First-principles data

Within DFT-r2SCAN, Fe<sub>5</sub>Pt<sub>6</sub>Al(131) [Cmmm] is found to have a specific surface energy of 2.09 J/m².
Zr<sub>3</sub>InC(111) [Pm-3m] was studied in DFT-r2SCAN, where its specific surface energy equals 2.09 J/m².